{"formula": "Al₂NP", "sg": "R3m", "case": "same cell size and shape as Ga₂NP", "xc": "GGA-PBEsol", "remark": "without LO-TO splitting", "highest Γ-point phonon frequency [1/cm]": 690}
{"formula": "CsScSeTe", "sg": "R3m", "xc": "HSE", "calculated bandgap energy [eV]": 1.63}
{"formula": "TiSTe", "sg": "P3m1", "xc": "PBEsol+SOC", "density of electronic states g(E) within roughly 0.2 eV on either side of the Fermi level [states/eV per atom]": 0.540}
{"formula": "Li2TeIBr5", "sg": "Cm", "case": "+2% uniaxial strain along [100], other dimensions held", "xc": "HSE06+D3", "remark": "without LO-TO splitting", "highest Γ-point phonon frequency [1/cm]": 259}
{"formula": "ordered Ge₀.₇₅Si₀.₂₅", "sg": "Pmma", "case": "+3% isotropic strain within the (010) plane", "xc": "PET-MAD-S 1.6 (machine-learned potential)", "remark": "without LO-TO splitting", "highest Γ-point phonon frequency [1/cm]": 379}
{"formula": "Hf₃Si₂", "sg": "P4/mbm", "case": "-0.5% isotropic strain within the (001) plane", "xc": "HSE", "V/N [Å³/atom]": 17.9}
{"formula": "InZnZrHf", "sg": "P4mm", "case": "same cell size and shape as HfTiZnIn", "xc": "SCAN", "density of electronic states g(E) within roughly 0.2 eV on either side of the Fermi level [states/eV per atom]": 0.745, "mean Fermi velocity ⟨vF⟩ [10⁵ m/s]": 3.227}
{"formula": "ordered Y₃Sn₀.₅Ge₀.₅C", "sg": "Fm3̄m", "xc": "WC", "density of electronic states g(E) within roughly 0.4 eV on either side of the Fermi level [states/eV per atom]": 0.413}